DFT results

Within DFT-r2SCAN, NaCdSn (space group Imm2, #44) is found to have a density of 5.41 g/cm³, an energy above competing phases of -9 meV/atom, a cohesive energy of 2.01 eV/atom and a states at Fermi level of 0.23 per eV per atom. Ca4Au (space group C2/m, #12) was studied in DFT-r2SCAN, where its density equals 3.39 g/cm³, its energy above competing phases equals 10 meV/atom, its cohesive energy equals 2.74 eV/atom and its states at Fermi level equals 0.98 per eV per atom. Within DFT-HSE06, Sr2LaTa3O11 (space group Immm, #71) is found to have a calculated band gap of 4.6 eV. a Sc8C2N3(100) slab (space group C2/m, #12) was studied in DFT-r2SCAN, where its work function equals 3.8 eV. a betaII-Li3VO4(230) slab was studied in DFT-r2SCAN, where its surface energy equals 0.6 J/m2. Zr5Sn3B (space group P63/mcm, #193) was studied in DFT-r2SCAN, where its shear modulus equals 82 GPa and its Young's modulus equals 199 GPa. ilmenite CdTiO3 (space group R-3) was studied in MPB, on r2SCAN with the gap of HSE06, where its shortest wavelength at which a waveguide's dispersion is anomalous equals 610 nm. a chalcopyrite MgSiP2(110) slab was studied in DFT-r2SCAN, where its surface energy equals 0.9 J/m2. CaO was studied in PBEsol, with HSE06's band energies, where its acoustic phonons' share of the electrons' resistance, to the nearest 5% equals 0.00 %, its momentum relaxation time of electrons equals 29 fs, its electron mobility from full matrix elements, along the best axis equals 92 cm²/(V s), its size of the Seebeck coefficient with 10¹⁸ electrons per cm³, by that model equals 480 μV/K, its electrons' density-of-states mass on HSE06's bands equals 1.27 mₑ and its weighted electron mobility, the mobility times the density-of-states mass to the power 3/2 equals 130 cm²/(V s). Within r2SCAN+rVV10, BaZn3Al2 (space group P6/mmm, #191) is found to have a net magnetic moment of 0.0 μB/atom. Within DFT-r2SCAN, a pyrochlore La2Sn2O7(110) slab is found to have a surface energy of 1.9 J/m2. Within DFT-r2SCAN, the (110) surface of Li2ZnF4 (space group Imma) (remark: may be polar) is found to have a surface energy of 0.9 J/m2. Hf3W2MoB4 (space group Amm2, #38) was studied in DFT-r2SCAN, where its bulk modulus equals 248 GPa. Within r2SCANh, Cs2W(O2)4 (space group P21/c, #14) is found to have an electronic permittivity of 2.60, a lowest optical vibration at Γ of 30 cm⁻¹ and a highest vibration at Γ, with the longitudinal shift of 957 cm⁻¹. Within phonons alone in r2SCAN, at 300 K, HfZrN2 (space group R-3m, #166) is found to have a mean free path of electrons at 300 K in r2SCAN of 4.3 nm. Within r2SCAN+rVV10, a RbHoBr4(33-1) slab (space group C2/c, #15) is found to have a surface energy of 0.2 J/m2.